Nb4Mn2Ge (P6/mmm), double counting: fixed, bands: r2scan, kelvin: 600 | r²SCAN+DMFT at 600 K with a fixed double counting, paramagnetic | DMFT gap in the paramagnetic phase 0.0 eV | DMFT mass enhancement 1.50 | γ_DMFT per f.u. 32.6 mJ/(mol K²) | DMFT long-time local moment along one axis in the paramagnetic state, maximum over sites 0.80 Bohr magnetons | largest unscreened (instantaneous) local moment along one axis within DMFT 2.21 Bohr magnetons
Ti4FeCoPd3Sn4(100) (P42mc) | r2SCAN | surface energy 1.65 J m-2
NdPd3H4 (I4/mmm) | r²SCAN+rVV10 (remark: 4f moments left out) | net magnetization 0.00 Bohr magnetons per atom
TlFeO(CO3) (Pnma) | r²SCAN+U | maximum magnetic moment on an individual atom 3.84 Bohr magnetons | magnetization 0.00 T | energy of the lowest non-ferromagnetic order relative to the ferromagnetic state -101 meV per magnetic atom
BeO (Fm-3m) | r2SCAN | density 3.50 g/cm3 | energy relative to competing phases 504 meV/atom | energy of cohesion 5.79 eV per atom; vs experiment: BeO (P63mc): density 3.01 g/cm³ (theoretical density), cohesive energy 6.07 eV per atom (atomization enthalpy at 298 K, from measured heats, thermochemical cycle)
La2PdSiO6 (P-1) | r2SCAN | E_f -2.92 eV per atom
CuScO3 (R3c) | HSE06 | HSE06 mean altermagnetic band splitting 0.040 eV
AuTaWTe5 (P1) | r²SCAN+rVV10 | theoretical energy gap 0.00 eV
Sb4Si2Te13 (P2), ISPIN = 1 | r²SCAN+rVV10 | theoretical energy gap 0.00 eV
MoSe4 (P21) | r²SCAN+rVV10 | theoretical direct gap Eg^dir 1.27 eV
IrO3(NO2)2 (P42/mnm) | r²SCAN+rVV10 (remark: the magnetic order is undecided) | net magnetization 0.00 Bohr magnetons per atom
Na8MgIn6TiS16 (P2/m) | HSE06 | E_f -1.10 eV per atom
ScSiBi4 (C2/m), ISPIN = 1 | r²SCAN+rVV10 | E_f -0.20 eV per atom
ZrRh2Pt5Al4 (I4/mmm) | r2SCAN | bulk elastic modulus 220 GPa
Ca3Sc (I-43m) | r2SCAN | E_f 0.13 eV per atom
β-PdCu | OFR2 | εd of occupied Cu states -1.96 eV
BiBr (P-3m1) | optB86b-vdW | net magnetization 0.00 Bohr magnetons per atom
SrCoMnN2 (P1) | r2SCAN | net magnetization 0.34 Bohr magnetons per atom
MgW2CoP4 (P21/m) | r²SCAN+rVV10 | E_f -0.46 eV per atom
Cr2Ga3Si (Aem2) | r2SCAN | net magnetization 0.00 Bohr magnetons per atom
Mg4HfN4 (Pnnm) | r2SCAN | net magnetization 0.00 Bohr magnetons per atom
Hf6V2Ge (P-6m2), no spin | r2SCAN | density 11.70 g/cm3 | energy of cohesion 5.85 eV per atom | density of states at the Fermi energy 0.607 per eV per atom
ordered In0.5Al0.5Te0.5Se0.5 (R3m) | G0W0 with spin-orbit coupling | theoretical energy gap 1.04 eV
AlBO3 (P21/c) | HSE06 | theoretical energy gap 8.32 eV
LaBiRuO5 (Pbcn) | r²SCAN+rVV10 (remark: the magnetic order is undecided) | net magnetization 0.25 Bohr magnetons per atom
Ac2NiMnO6 (Fm-3m) | r²SCAN+U | bulk elastic modulus 185 GPa
Fe3Co4Al (R-3m) | r2SCAN | net magnetization 1.87 Bohr magnetons per atom
CaMgCu4 (F-43m) | r2SCAN | modulus of rigidity (G) 33 GPa | Young's modulus 89 GPa
Co3Au (P63/mmc) | r2SCAN | E_f 0.11 eV per atom
MgVMo3N6(11-22) (P6322) | PBEsol | surface energy 2.30 J m-2
Mn2NiSi3 (P212121) | r2SCAN | energy relative to competing phases 29 meV/atom | density of states at the Fermi energy 0.36 per eV per atom
CoPdTiO6 (P2/c) | r²SCAN+U | mean atomic volume 10.3 Å3/atom